First-principles data

DFT-HSE06 gives a Be atom occupying a Ga lattice site in zincblende gallium(III) arsenide [F4̄3m] a transition level above valence band (0/-1) of 0.03 eV and a transition level below conduction band (0/-1) of 1.32 eV. Measurements on GaAs (F-43m) find a defect level above the valence band of 30 meV, or 0.03 eV (for Be, acceptor, Ga site). Measurements on GaAs (zincblende, F-43m) find a defect level above the valence band of 0.028 eV (for Be, acceptor).
DFT-HSE06 gives the La-Ti pair (La_Hf–Ti_Hf) in tetragonal hafnium orthosilicate [I4₁/amd] a net spin moment (charge +2) of 3 μB, a net spin moment (charge +1) of 2 μB, a net spin moment (charge 0) of 1 μB, a net spin moment (charge -1) of 0 μB, a net spin moment (charge -2) of 1 μB and a net spin moment (charge -3) of 2 μB.
DFT-HSE06 predicts that the (0 1 1) facet of triclinic Ba₃Si₂B₆O₁₆ [P1̄] (O-terminated, with BO₂ beneath, from the bulk band edges) has an ionization energy of 7.75 eV.
DFT-HSE06 predicts that interstitial In in wurtzite indium(III) antimonide [P6₃mc] (remark: further charges may be stable) has a transition level above valence band (+1/0) of 0.37 eV and a transition level below conduction band (+1/0) of 0.00 eV.
r2SCAN+U gives tetragonal Ca₆MoO₈ [I4/mmm] a formation energy of -3.06 eV/atom.
DFT-r2SCAN predicts that the (1 1 0) facet of skutterudite iridium triphosphide (terminated by half a plane of P, with 2 P beneath, from the bulk band edges) has an ionization energy of 4.36 eV.
r2SCAN+rVV10 with HSE06 band edges gives Cd vacancy in MgCdTeSe [R3m] (remark: further charges may be stable) a unpaired electrons (charge -1) of 1 and a unpaired electrons (charge -2) of 0.00.
DFT-r2SCAN gives the (1 0 0) facet of tetragonal LaIrGe₃ [I4mm] (LaIrGe₃-terminated, with LaIrGe₃ beneath) a surface energy of 1.05 J/m2.
DFT-r2SCAN predicts that a dilute solid solution of sulfur in α-titanium (remark: it replaces Ti) has a heat of solution from its element of -1.17 eV, a heat of solution at saturation of 2.51 eV, a change of volume of -8.9 Å³ per solute atom and a strongest binding with a neighbouring vacancy of 0.77 eV.
DFT-HSE06 gives the (001) surface of NbP2S8 [P-4n2] (ending in S over 2 S, P and S, from the bulk band edges) an electron affinity of 3.71 eV.
r2SCAN+rVV10 predicts that the (1 0 0) facet of cubic Ca₆ZrSe₈ [Fm3̄m] (Ca₂ZrSe₄-terminated, with Se beneath and, on the other side, Se-terminated, with Ca₄Se₂ beneath) has a mean surface energy of 0.54 J/m² and a mean tensile surface stress averaged over directions of 0.7 N/m.
DFT-r2SCAN predicts that the (1013) facet of tetragonal La₃Ni₄P₄O₂ [I4/mmm] (La-terminated, with O (out of Ni₂P₂O), O (out of Ni₂P₂O), La, La, NiPO (out of Ni₂P₂O), NiPO (out of Ni₂P₂O), La, La, NiPO (out of Ni₂P₂O), NiPO (out of Ni₂P₂O) and La beneath) has a work function of 3.30 eV.